{"formula": "CSi3", "sg": "P3m1", "case": "+3.6% shear strain between [0001] and [1-100]", "xc": "LDA", "average DOS within approximately ±0.2 eV of the Fermi level [states/eV per atom]": 0.227, "average v_F [10⁵ m/s]": 5.505, "E_strained − E_unstrained [meV atom⁻¹]": 3.982, "τ [GPa]": 2.509}